Calculated properties

1. LaZrCo$_2$Si$_2$ (lanthanum zirconium cobalt silicide) [P$\bar{3}$m1]: HSE (remark: without LO-TO splitting) ω$_{max}$(Γ) 329 cm-1
2. Mg$_3$STe$_2$ [Cc], external pressure of 0.5 GPa: r²SCAN (remark: without LO-TO splitting) ω$_{max}$(Γ) 323 cm-1